First-principles data

At the HSE06 level, the magnesium-aluminum pair (Mg_In–Al_In) in cubic indium(III) oxide (charge 0, spin 1/2, on the In site with 6 O at a mean 2.18 Å and the In site with 6 O at a mean 2.19 Å, about C1 symmetry, nucleus: In with 6 O at 2.13 to 2.35 Å, 2.35 Å from the atom with the most spin) (remark: a lower, rearranged state exists) shows a ¹¹⁵In nuclear quadrupole coupling constant of 197 MHz, a η_EFG of 0.85, a Voronoi spin population of the atom of -0.005 electrons, a s-projected spin magnetization within the atom's PAW sphere of -0.002 electrons, a Np↑ − Np↓ in the atom's PAW sphere of -0.004 electrons and an integrated d spin density inside the atomic PAW sphere of -0.001 electrons.

At the DD-PBE0 on HSE06 geometries level, the vacancy-nitrogen pair (v_In–N_O) in monoclinic InGaZnO4 (IGZO) (P2/m, no. 10) (Ga and Zn ordered in rows, charge +1, spin 1/2, on the In site with 6 O at a mean 2.19 Å and the O site with 1 Ga and 3 In at a mean 2.15 Å, about C1 symmetry, nucleus: In with 6 O at 2.13 to 2.42 Å, 2.84 Å from the atom with the most spin) shows a ¹¹⁵In nuclear quadrupole coupling constant of 204 MHz and a Voronoi spin population of the atom of 0.002 electrons.

According to PBEsol on HSE06 geometries, the lithium-indium pair (Li_Ga–In_Ga) in wurtzite gallium nitride (P63mc, no. 186) (charge -1, spin 1/2, about Cs symmetry, nucleus: In with 4 N at 2.08 to 2.13 Å, part of the defect, 5.05 Å from the atom with the most spin) has a ¹¹⁵In nuclear quadrupole coupling constant of -94.9 MHz and a Voronoi spin population of the atom of 0.005 electrons.